HSE06 run on Ga4NP3 (R3m), Si substituting for P (site 2 of 3), 1 in 12 (remark: doubtful) finished: net spin moment of the cell = 0.001 μB, largest spin moment on one atom = 0.000 μB
r²SCAN run on FFeO3Se (P21/c), neutral Se-on-Fe antisite defect, 48-atom simulation cell (remark: not the ground state) finished: net spin moment of the cell = 34 μB, largest spin moment on one atom = 4.041 μB
PBEsol run on alpha-MoNiO4, substitutional Fe on the Ni site (site 2 of 2), substitution level 1/4 finished: net spin moment of the cell = 10 μB, largest spin moment on one atom = 3.461 μB
HSE12 run on SrAcFeO4 (I4mm), neutral Fe vacancy, 35-atom cell finished: net spin moment of the cell = 17 μB, largest spin moment on one atom = 3.662 μB